Compound, Space group, Theory, Remark, Energy of mixing from Al2SiO5 and Al2ZrO5 in the Cmcm structure [meV/atom]
Al₄ZrSiO₁₀, "Amm2, orthorhombic", optB86b-vdW, doubtful: it includes the strain energy of another functional's geometry, 21.17